Simulation summary

Calculations on bis(cyclopentadienyl)dimethylhafnium adsorbed on a full inhibitor layer of butanethiol (bound by BuSH → C4H9S* + ½ H2; 6.1 per nm²), less one molecule per cell, on clean W(110) (1.48 nm² cell) with optB88-vdW//r2SCAN+rVV10 (remark: not checked against measurements; the reference layer relaxed to a lower form) yield a molecular E_ads, negative for exothermic adsorption of -0.78 eV.

Calculations on HfCl4 adsorbed on a full inhibitor layer of butyltrihydroxysilane (bound by Si(nBu)(OH)3 + OH* → SiC4H11O3* + H2O; 4.2 per nm²) on amorphous HfO2 with 6.7 OH per nm² (1.19 nm² cell) with ωB97M-V//r2SCAN+rVV10 (remark: not checked against measurements; includes a rearrangement of the surface; one patch of a glass that a learned potential made; the reference layer relaxed to a lower form) yield a molecular E_ads, negative for exothermic adsorption of -0.67 eV.

Calculations on bis(acetylacetonato)dioxomolybdenum adsorbed on a full inhibitor layer of aniline (bound by aniline → C6H6N* + ½ H2; 4.5 per nm²) on TiN(100) (clean surface) (1.78 nm² cell) with r2SCAN+rVV10 (remark: not checked against measurements; its electronic state is in doubt) yield a molecular E_ads, negative for exothermic adsorption of -0.68 eV.

Calculations on tricarbonyl(trimethylenemethane)ruthenium adsorbed on a full inhibitor layer of aniline (bound by aniline → C6H6N* + ½ H2; 4.0 per nm²) on Ru(0001), with a quarter layer of O in hcp hollows (2×2) (1.76 nm² cell) with optB88-vdW//r2SCAN+rVV10 (remark: not checked against measurements) yield a molecular E_ads, negative for exothermic adsorption of -0.63 eV.